crystal & symmetry & functional & remark & result \\
\hline
simple cubic tin & - & GGA-PBE & doubtful & density of states N(E) averaged over approximately EF ± 0.4 eV 0.578 states/eV per atom \\
trigonal Re2Pt2S7Se & P3m1 & DFT-LDA & - & density of states N(E) averaged over approximately EF ± 0.4 eV 0.737 states/eV per atom; largest atomic spin magnetic moment 0.000 μ_B \\